crystal & symmetry & functional & result \\
\hline
MgPtZn & Amm2 & r2SCAN meta-GGA & volume 15.2 Å³/atom \\
KTaCl2F4 & P42/mcm & r2SCAN shifted to the HSE06 gap & onset of direct absorption at 1 per μm 5.84 eV; calculated onset above band gap 0.09 eV; onset of direct absorption at 10 per μm 5.87 eV; direct absorption at 589 nm 0.00 per μm; efficiency of an ideal solar cell 0.5 μm thick by direct absorption 0.0 % \\
KMnBr4 & P-1 & r2SCAN+U+rVV10 shifted to the HSE06 gap & refractive index at long wavelengths 2.20; electronic permittivity 4.82; refractive index at 589 nm 2.02; birefringence at long wavelengths 0.592; birefringence at 589 nm 0.333; onset of direct absorption at 1 per μm 1.43 eV \\
HfZn$_{5}$ & Cmmm, orthorhombic & r2SCAN meta-GGA & interband ε2 (0.5 eV) 39; interband ε2 (0.75 eV) 32; interband ε2 (1 eV) 30; interband ε2 (1.25 eV) 27; interband ε2 (1.5 eV) 25; interband ε2 (2 eV) 20 \\